DFT results

Compound; Symmetry; Case; Theory; Remark; Result; expt.
W₃MoC₄; P6̄m2; -; PBE; -; "shear modulus G 268 GPa; modulus of elasticity 650 GPa"; -
La₂Hf₄O₁₁; R3̄c; -; r2SCANh; -; net magnetization 0.00 μ_B/atom; -
MgVO3; R3c; -; r2SCAN; -; formation energy from the elements -2.76 eV per atom; -
La₂MgTcO₆; P2₁/c; -; r2SCAN; -; cell volume per atom 12.5 A^3/atom; -
MnFeCu₂P₂; P4₂22; -; r2SCAN; -; cell volume per atom 13.8 A^3/atom; -
Gd₂Pd₂Sn; P4/mbm; -; r2SCAN; -; "shear modulus G 32 GPa; modulus of elasticity 86 GPa"; -
AgAu₃Sn; P2₁3; -; r2SCAN; -; net magnetization 0.00 μ_B/atom; -
CuAl; P2₁3; -; r2SCAN; -; "ρ 5.64 g/cm³; energy relative to competing phases 72 meV atom⁻¹; crystal binding energy relative to isolated atoms 3.91 eV per atom; total DOS at the Fermi energy 0.24 per eV per atom"; CuAl (η, C2/m): density 5.31 g/cm³
CsNaCo₄As₄; P4/mmm; -; PBEsol; metallic, and in good metals electrons carry most of the heat; "Debye sound velocity 2.42 km/s; max. P-wave velocity V_P over all directions 4.82 km/s; speed of the slowest acoustic mode in its slowest direction 1.94 km/s; polycrystalline acoustic impedance 24.6 MRayl; Cahill's glass limit of the phonon thermal conductivity at 300 K 0.64 W/(m·K)"; -
LiTi₃Ga₄; P4̄m2; -; r2SCAN; -; formation energy from the elements -0.33 eV per atom; -
Pt₃Sb; I4/mmm; -; r2SCAN; -; formation energy from the elements -0.19 eV per atom; -
NbReO4Cl4; C2; -; r2SCAN+rVV10; -; "energy relative to competing phases 19 meV atom⁻¹; crystal binding energy relative to isolated atoms 4.85 eV per atom"; -
Gd₂PBr₂; P3m1; -; r2SCAN+rVV10; -; formation energy from the elements -1.95 eV per atom; -
RbFeF₄; P4/mmm; transition: Néel; r2SCAN linear response, Monte Carlo; -; antiferromagnetic ordering temperature T_N from linear-response exchange parameters 289 K; RbFeF4 (phase not stated): Néel temperature 133.4 K
CrH₃; R3̄c; -; r2SCAN; -; "maximum on-site magnetic moment 2.18 Bohr magnetons; saturation magnetisation μ_0M_s 0.00 T; energy of the lowest non-ferromagnetic order relative to the ferromagnetic state -166 meV per magnetic atom"; -
Zn3ScN3; P63/mmc; -; HSE06; -; formation energy from the elements -0.55 eV per atom; -